Calculated properties

V_Ga near the interface of SiO<sub>2</sub> on polar GaN surfaces, 0.6-Å depth in GaN relative to interface 1, (0001) (Ga-polar) GaN face adjoining SiO<sub>2</sub>, bonded to 3 N plus 1 O atoms
functional: HSE
remark: one site in one model; the carrier is trapped on other atoms nearby; this method missed its lab check
isotropic Ga-69 hyperfine coupling of the atom with the most spin (charge state +2): 826.8 MHz